First-principles data

Within PET-OMAD-S (machine-learned potential), VCuAl (space group P4/nmm) (-1.5% biaxial strain in the (100) plane, other dimensions held) is found to have an energy relative to the unstrained cell of 5.615 meV/atom and a mean in-plane stress, positive in tension of -4.731 GPa. Within PBEsol, trigonal LaScO₃ (space group P3m1, #156) (on the lattice of LaYO3) is found to have a mean distance to the nearest neighbour of 2.197 Å and a mean distance from the Sc site to its 4 nearest neighbours of 2.130 Å.